Simulation summary

Hf₂GaC (112̄0) surface (space group R3̄m), 9.8 Å thick layer by HSE12 (remark: doubtful: it includes the strain energy of another functional's geometry) → surface formation energy 2.62 J/m2